With HSE06, we obtain for an O atom (bonded to 1 Si at 1.57 Å and 1 Hf at 1.94 Å with an angle of 162°; 2.8 Å from the defect's centre; 0.7 Å into the amorphous SiO2 from the interface) at an O vacancy (charge 0; 1.8 Å into the monoclinic HfO2 from the interface) in a stack of layer of (001)-oriented m-HfO2 with an amorphous SiO2 underlayer (remark: one small model of the interface) a ground-state IAO charge of O of -0.82 e.

With HSE06, we obtain for an added O atom (bonded to 1 H at 1.05 Å and 1 Si at 1.57 Å with an angle of 119°; 2.8 Å into the amorphous SiO2 from the interface) at a Si dangling bond (backed by three O) with added O (charge -1; 3.0 Å into the amorphous SiO2 from the interface) in a stack of SiO2-covered Si(001) (remark: one small model of the interface; a bond of the stack has broken) a ground-state IAO charge of O of -0.89 e.

Calculations on an O atom (bonded to 2 Si at 1.62 to 1.64 Å with an angle of 140°; 3.3 Å from the defect's centre; 0.6 Å into the amorphous SiO2 from the Si/SiO2 interface at the channel's lower face) at a Si dangling bond (backed by three Si, a centre of the Pb family) (charge +1; 1.2 Å into the Si from the Si/SiO2 interface at the channel's lower face) in a stack of HfO2-on-SiO2 dielectric stack on the (110) surface of silicon with HSE06 (remark: one small model of the interface) yield a ground-state IAO charge of O of -0.89 e.